Simulation summary

| compound | case | functional | remark | result |
|---|---|---|---|---|
| SrTiO3(001) (tetragonal, SrO-terminated), starting from the bare surface, with 2.5 O per square nanometre exchanged for 2 F apiece | 1.21 nm² cell | r²SCAN+rVV10 | from a provisional projection | mean ICOHP of the intact back bonds to O before the modification (surface Sr bonded to 2 F of the added atoms) -0.62 eV; mean ICOHP of the intact back bonds to O after the modification (surface Sr bonded to 2 F of the added atoms) -0.49 eV |
| reorganized form of the bare monoclinic ZrO2 (001) facet after removal of 0.9 O/nm² and addition of 2 Cl in place of each | 1.07 nm² cell | r²SCAN+rVV10 | from a provisional projection | mean ICOHP of the intact back bonds to O before the modification (surface Zr bonded to 1 Cl of the added atoms) -4.67 eV; mean ICOHP of the intact back bonds to O after the modification (surface Zr bonded to 1 Cl of the added atoms) -4.83 eV |
| 1.7 HF nm⁻² on initially bare hexagonal La2O3(0001) | 1.20 nm² cell | r²SCAN+rVV10 | a rebuilt layer, which a real surface needn't reach; from a provisional projection | mean ICOHP of the intact back bonds to O before the modification (surface La bonded to 1 F of the added atoms) -3.25 eV; mean ICOHP of the intact back bonds to O after the modification (surface La bonded to 1 F of the added atoms) -3.17 eV |
| F-substituted α-Al2O3(1-102) (initially bare, 4.1 O replaced per nm², 2 F per replaced O) | 1.22 nm² cell | r²SCAN+rVV10 | a rebuilt layer, which a real surface needn't reach; from a provisional projection | mean ICOHP of the intact back bonds to O before the modification (surface Al bonded to 1 F of the added atoms) -4.70 eV; mean ICOHP of the intact back bonds to O after the modification (surface Al bonded to 1 F of the added atoms) -4.79 eV |